First-principles data

Within r2SCAN+rVV10//rev-vdW-DF2, the reaction NbH3Cp2(g) + 8 SiH3Cl(g) → NbSi2(s) + 2 cyclo[CH(SiH3)CHCHCHCH](g) + 4 SiCl2(g) + 21/2 H2(g) (remark: this method missed its lab check, putting depositions too far uphill) is found to have a ΔE_rxn (electronic) of 6.12 eV, a thermodynamic driving force as ΔG of reaction at 200 °C, each gas at 1 bar of 1.15 eV, a thermodynamic driving force as ΔG of reaction at 300 °C, each gas at 1 bar of 0.23 eV and a thermodynamic driving force as ΔG of reaction at 400 °C, each gas at 1 bar of -0.71 eV.
SiH(NMe2)3 adsorbed on Si(100)-(2×1), with one H on each dimer atom (coverage 0.85 per nm², intact) was studied in HSE06-D3//r2SCAN+rVV10 (remark: not checked against measurements), where its binding energy to the surface (negative if bound) equals -0.69 eV.
Re on Ga's site in InGaZnO4 in P2/m (Ga and Zn ordered in rows, charge +3, spin 1/2, about Cs symmetry, nucleus: In with 6 O at 2.11 to 2.36 Å, 3.72 Å from the atom with the most spin, mean of 2 alike) was studied in PBEsol on HSE06 geometries (remark: the sign means little, as η is near 1), where its ¹¹⁵In nuclear quadrupole coupling constant equals 179 MHz.
Within RPBE on rescaled r2SCAN geometries, O_i in titanium trialuminide in No. 139 (another low site, O next to 1 Ti and 4 Al, 1.83 Å from the nearest ideal Ti site) (remark: not checked against measurements) is found to have an energy relative to the most stable r2SCAN site (O with 3 Al and 2 Ti neighbors) excluding zero-point energy of 0.00 eV.
Within B2GP-PLYP-D3(BJ)//ωB97X-D3(BJ), the gas-phase dissociation SF4Br → SF4 + Br (remark: not checked against measurements; a species has a lower, rearranged form; the neutral has a lower form) is found to have a D_0 of -0.78 eV.
Within optB88-vdW//rev-vdW-DF2, the CH(CH2CH3)CH2CH2CH2CH2CH2 ring adsorbed on Mo(110) (remark: the same calculation in rev-vdW-DF2 missed its lab check on binding energies) is found to have a harmonic Gibbs free energy of adsorption at 10 Pa and 200 °C of 0.24 eV, a harmonic Gibbs free energy of adsorption at 10 Pa and 300 °C of 0.49 eV and a harmonic Gibbs free energy of adsorption at 10 Pa and 400 °C of 0.74 eV.
The reaction N-H* + Ru(tmm)(CO)3 → N-Ru(CO)3(tmm·H)* (Ru(tmm)(CO)3 = tricarbonyl(trimethylenemethane)ruthenium) at a full inhibitor layer of pivalic acid (bound by tBuCOOH + NH2* → C5H9O2* + NH3; 3.4 per nm²), less one molecule per cell, on a-Si3N4 slab terminated by NH2 (4.3 nm⁻²) and NH (4.3 nm⁻²) (1.16 nm² cell, gas at 10 Pa) was studied in transition-state theory on ωB97M-V//r2SCAN+rVV10 (remark: not checked against measurements; from a constrained structure, not a true saddle; its edge-sharing tetrahedra may be unusually reactive; one patch of a glass that a learned potential made; the slab has a lower form; with estimated vibrations), where its log10 of the forward rate constant from the adsorbed state (s⁻¹) at 250 °C equals -6.1.
Within LAK + Landauer transport, the hcp Ru(0001) / 4 atomic planes of CsCl-type RuAl(110) / hcp Ru(0001) junction (listed from the bottom up, matched at 15:8:15 surface cells, strained by up to 2.6%, close-packed rows parallel) (remark: the same calculation in r2SCAN missed its lab check on sharp joins of pure metals; an idealized interface) is found to have an ASR (area-specific resistance) of 2.30 fΩ m², an average probability of electron reflection of 79.3 % and a Landauer conductance per unit area of 0.3457 ×10¹⁵ S/m².
The C_O–H_i center in low quartz (silica) (charge 0, spin 1/2, about C1 symmetry, nucleus: O with 2 Si at 1.61 Å, 3.3 Å from the atom with the most spin) was studied in PBEsol on HSE06 geometries, where its ¹⁷O Fermi contact term equals -4.84 MHz, its axial component of the ¹⁷O hyperfine tensor, (A∥ − A_iso)/2 equals -1.23 MHz, its ¹⁷O quadrupole coupling constant equals -5.18 MHz and its integrated spin magnetization in the atom's Voronoi volume equals 0.011 electrons.
The reaction [C6H4N3]* + MoCl5 → Cl* + [C6H4N3]MoCl4* at a full inhibitor layer of benzotriazole (bound by benzotriazole → C6H4N3* + ½ H2; 5.0 per nm²) on bare TiN(100) (1.78 nm² cell, gas at 10 Pa) was studied in transition-state theory on r2SCAN+rVV10 (remark: not checked against measurements; a structure isn't fully relaxed; from a constrained structure, not a true saddle; its electronic state is in doubt; the adsorbed precursor is ionized, so this holds only at about one per cell; the final products' energy is unknown; with estimated vibrations), where its base-10 logarithm of the per-site net rate in s⁻¹ at 250 °C, assuming no competing reactions equals -50.5, its base-10 logarithm of the per-site net rate in s⁻¹ at 400 °C, assuming no competing reactions equals -39.8 and its base-10 logarithm of the per-site net rate in s⁻¹ at 550 °C, assuming no competing reactions equals -32.9.
Within rev-vdW-DF2, H(ads) on bare ZrN(100), atomic adsorption (coverage 0.73 per nm²) (remark: the same calculation in r2SCAN+rVV10 missed its lab check) is found to have a binding energy to the surface (negative if bound) of -2.56 eV and an adsorption energy per half H2 molecule consumed, free H2 as reference of -0.13 eV.
The reaction Ru(tmm)(CO)3 → Ru(tmm)(CO)3* (between the inhibitors; Ru(tmm)(CO)3 = tricarbonyl(trimethylenemethane)ruthenium) at a full inhibitor layer of acetylacetone (enol) (bound by Hacac → C5H7O2* + ½ H2; 2.5 per nm²), less one molecule per cell, on bare Ru(0001) (1.57 nm² cell) was studied in r2SCAN+rVV10 (remark: not checked against measurements; the top may be a constrained point on the way into the layer), where its apparent activation energy relative to the separated reactants equals -0.68 eV and its activation barrier from the adsorbed state equals 0.12 eV.
Within HSE06 on r2SCAN geometries, an O atom (neighbours Ga at 1.84 Å (which has 3 O), Zn at 2.01 Å (4 O), In at 2.23 Å (5 O), Ga at 2.31 Å (5 O); 2.82 Å from the defect) at an O vacancy (charge +1; the missing O was bonded to 2 Ga and 1 Zn; nearest metals Ga at 1.6 Å, Ga at 1.9 Å, Zn at 2.1 Å, Zn at 3.0 Å and In at 3.2 Å) in amorphous In-Ga-Zn oxide (In:Ga:Zn = 2:1:2) (remark: not checked against measurements; a learned potential made the glass; this form is never the stable one in HSE06) is found to have a ¹⁷O isotropic hfcc of -38.4 MHz, a ¹⁷O hyperfine tensor eigenvalue closest to zero of -28.4 MHz, an oxygen-17 principal hyperfine parameter A of intermediate magnitude of -28.7 MHz and a principal ¹⁷O HFCC (largest in magnitude) of -58.1 MHz.
In-doped zinc-blende AlN (4.17% of cations replaced) (stress-free, one quasi-random Al46In2N48 cell) was studied in PBEsol (remark: the same calculation in HSE06 missed its lab check), where its calculated bandgap energy (counting any defect levels) equals 3.17 eV.
Within r2SCAN+rVV10 + SOC, (SH)_Se in free-standing monolayer 2H-MoSe2 (remark: such values missed their lab check) is found to have a transition level ε(+1/0) measured from the VBM of 0.94 eV, a transition level ε(+1/0) measured down from the CBM of 0.53 eV, an absolute (+1/0) transition level (vacuum level = 0) of -4.54 eV, a transition level ε(0/−1) measured from the VBM of 1.71 eV, a transition level ε(0/−1) measured down from the CBM of -0.25 eV and an absolute (0/-1) transition level (vacuum level = 0) of -3.77 eV.
Within rev-vdW-DF2, hafnium adlayer on HfN(100) with mixed Hf/N termination (1.03 nm² cell) (remark: lies above a mixture of thinner and denser layers in rev-vdW-DF2; the program warned about an electronic state) is found to have a φ (coverage 1.9 nm⁻²) of 3.10 eV, an average Bader charge per adsorbate at a coverage of 1.9 nm⁻² of 0.19 e, a φ (coverage 3.9 nm⁻²) of 3.33 eV, an average Bader charge per adsorbate at a coverage of 3.9 nm⁻² of 0.19 e, a φ (coverage 5.8 nm⁻²) of 3.56 eV and an average Bader charge per adsorbate at a coverage of 5.8 nm⁻² of 0.23 e.
Within HSE06 on r2SCAN geometries, an O atom (bonded to 4 In; 3.41 Å from the defect) at an O vacancy (charge 0; the missing O was bonded to 3 In and 1 Zn; nearest metals In at 1.5 Å, Zn at 1.8 Å, In at 2.3 Å, In at 2.9 Å and Zn at 3.3 Å) in amorphous mixed oxide of indium, gallium and zinc in the atomic proportions 5:1:6 (remark: such values missed their lab check; a learned potential made the glass) is found to have a ¹⁷O quadrupolar coupling constant C_Q of -1.72 MHz.
Within LAK on r2SCAN geometries, an O atom (bonded to 3 Ga; 3.30 Å from the defect) at an O vacancy (charge +2; the missing O was bonded to 3 Ga; nearest metals Ga at 2.2 Å, Ga at 2.3 Å, Ga at 2.7 Å, Ga at 3.3 Å and Ga at 3.8 Å) in glassy Ga2O3 (remark: such values missed their lab check; a learned potential made the glass) is found to have a ¹⁷O quadrupolar coupling constant C_Q of 5.21 MHz.
Interstitial As in diamond-cubic Ge in Fd-3m was studied in r2SCAN with HSE06 band edges (remark: a lower state may be missing; this method missed its lab check), where its max. stable charge state q equals 1 e and its lowest value of q among the stable charge states equals -1 e.
the gas-phase dissociative electron attachment e⁻ + Nb(NtBu)(OH)2 → Nb(OH)2 + NtBu⁻ was studied in PBE0-D3(BJ)//ωB97X-D3(BJ) (remark: not checked against measurements), where its thermochemical threshold at 0 K equals 4.79 eV.
Within r2SCAN, a Zn atom (bonded to 4 O; to 5 O without the defect; 3.66 Å from the defect) at interstitial H (charge +1; as a hydroxyl; nearest metals Zn at 2.3 Å, In at 2.3 Å, Zn at 2.4 Å, Ga at 2.7 Å and Zn at 3.0 Å) in amorphous mixed oxide of indium, gallium and zinc in the atomic proportions 2:1:3 (remark: not checked against measurements; a learned potential made the glass; without the cell's charged background, about 0.2 eV higher per unit of positive charge; with the core hole its sign may differ) is found to have a Zn 1s XPS binding energy shift (initial-state approximation) referenced to the mean of all Zn sites in the defect-free film of -0.18 eV and a Zn 1s BE shift (initial state only, same atom, defective minus pristine) of 0.07 eV.
Within a mean-field microkinetic model on optB88-vdW//rev-vdW-DF2 (worse than guessing on published processes), thermal TiSi2 ALD with Ti(CH3)Cl3 as the precursor followed by SiHCl3 and then H2 as co-reactants on the Si-terminated (111) face of C54 TiSi2 (doses: 10 Pa for 2 s then 100 Pa for 10 s then 100 Pa for 10 s, with 5 s purges) (remark: this model missed its lab check; the model has no sink for the precursor's carbon, so any that stays limits growth; saturation is unsure, as dense layers rebuild the surface; no growth of TiSi2, with solid TiC favoured; that may be false, as this functional puts deposition too far uphill) is found to have a net Si gain per ALD cycle at a substrate temperature of 200 °C of -0.27 atoms/nm² and a net Ti gain per ALD cycle at a substrate temperature of 200 °C of -0.14 atoms/nm².
Within rev-vdW-DF2, CH3Br(a) → CH3(a) + Br(a) on the Si-terminated (112) face of the tetragonal polymorph of WSi2 (remark: this method missed its lab check) is found to have an Ea from the adsorbed reactant of 0.47 eV and an ETS relative to the gas-phase reactant of 0.04 eV.
Within transition-state theory on optB88-vdW//r2SCAN+rVV10, MoCl5 adsorbed on a full inhibitor layer of aniline (bound by aniline + OH* → C6H6N* + H2O; 3.9 per nm²), less one molecule per cell, on a-Ta2O5 slab with 4.7 surface OH per nm² (1.27 nm² cell) (remark: not checked against measurements; one patch of a glass that a learned potential made; the adsorbed precursor is ionized, so this holds only at about one per cell; the slab has a lower form; with estimated vibrations) is found to have an Arrhenius desorption activation energy of the intact molecule at 400 °C of 0.96 eV, a common logarithm of k_des in s⁻¹ for the molecularly adsorbed species leaving intact at 250 °C of 7.3, a common logarithm of k_des in s⁻¹ for the molecularly adsorbed species leaving intact at 400 °C of 9.4 and a common logarithm of k_des in s⁻¹ for the molecularly adsorbed species leaving intact at 550 °C of 10.7.
A C atom (in C2H7NOZr; bonded to 3 H and N; one of 2 alike) of the adsorbed product of the step (O)2Zr(NMe2)2* + H2O → (O)2Zr(NMe2)(OH)* + HNMe2 (earlier: Zr(NMe2)4 binds at O-H and loses NMe2 as HNMe2, then the grafted group loses NMe2 as HNMe2 to another O-H) on hydroxylated monoclinic ZrO2(-111), with 4.5 bridging OH per nm² (coverage 0.75 per nm²) was studied in r2SCAN on r2SCAN+rVV10 geometries (remark: the product may have lower forms), where its ground-state Bader charge of C equals 0.29 e, its C Bader charge (core-hole state, incl. hole charge) equals -0.80 e, its extra electrons in the adsorbate's Bader volumes with the core hole relative to the ground state (overestimate of charge transfer) equals 0.18 and its initial-state ΔBE(C 1s) range across like atoms (max − min) equals 0.17 eV.
WCl6(ads) on W(110) was studied in rev-vdW-DF2 (remark: this method missed its lab check; some starts fell apart, so it may be short-lived), where its ΔE_ads (negative for stable adsorption) equals -3.15 eV and its energy of formation from W(s), HCl(g) and H2(g) equals -4.42 eV.
the gas-phase reaction Ge(NMe2)3(OH) → Ge(NMe2)2(OH) + NMe2 was studied in a collision-limit estimate on CCSD(T)//PBE0-D3(BJ) (remark: not checked against measurements), where its common logarithm of an upper bound on the high-pressure-limit rate constant in s⁻¹ at 200 °C equals -15.0, its common logarithm of an upper bound on the high-pressure-limit rate constant in s⁻¹ at 300 °C equals -8.8 and its common logarithm of an upper bound on the high-pressure-limit rate constant in s⁻¹ at 400 °C equals -4.5.
Within r2SCAN, In_i in monoclinic hafnium oxide in No. 14 (in the lowest form on its migration path) (remark: a rival form or path lies close; not checked against measurements) is found to have a V_rel (q = +1, EF = VBM) of 16.7 Å^3 and a relaxation volume ΔV_rel of the +1 charge state, Fermi energy at the conduction band edge of 17.6 Å^3.
Mn on Si's site in 4H-SiC in P63mc (4H polytype, charge +1, spin 1, on the hexagonal site of Si, about C3v symmetry, nucleus: Si with 4 C at 1.88 to 1.90 Å, 3.1 Å from the atom with the most spin, mean of 9 alike) was studied in PBEsol on HSE06 geometries (remark: may be spin-contaminated; the isotropic part lacks core polarization), where its Si-29 contact hyperfine constant equals -12.5 MHz and its b(²⁹Si) (A∥ = a + 2b) equals -1.35 MHz.
Within ωB97M-V//ωB97X-D3(BJ), the gas-phase dissociation TaBr⁺ → Ta + Br⁺ (remark: not checked against measurements; includes a large, rough spin-orbit shift; an atom's spin-orbit lowering may be too small) is found to have a ΔE of dissociation at 0 K of 7.68 eV.
O_i in CuAu-type InGaAs2 (an ordered alloy, in the lowest form on its migration path) was studied in HSE06 (remark: a rival form or path lies close; not checked against measurements), where its lowest principal elastic dipole moment at charge 0 (positive sign: defect expands the lattice) equals 2.5 eV, its P2 (q = 0), elastic dipole tensor eigenvalue with P1 ≤ P2 ≤ P3 (positive for expansion) equals 2.6 eV and its highest principal component of the elastic dipole tensor, P_max (charge state 0, positive for expansion of the host) equals 11.7 eV.
Within transition-state theory on optB88-vdW//r2SCAN+rVV10, the reaction [C5H7O2]* + Ru(EtCp)2 → EtCp* + [C5H7O2]Ru(EtCp)* (Ru(EtCp)2 = bis(ethylcyclopentadienyl)ruthenium) at a full inhibitor layer of acetylacetone (enol) (bound by Hacac + OH* → C5H7O2* + H2O; 3.6 per nm²) on amorphous Al2O3 with 7.2 OH per nm² (1.11 nm² cell, gas at 10 Pa) (remark: not checked against measurements; a surface atom is drawn up, over an unknown barrier; crowded by its periodic images; from a constrained structure, not a true saddle; one patch of a glass that a learned potential made; the slab has a lower form; with estimated vibrations) is found to have an Arrhenius Ea of the reaction from the adsorbed state at 250 °C of 3.99 eV and a log10 of the forward rate constant from the adsorbed state (s⁻¹) at 250 °C of -26.6.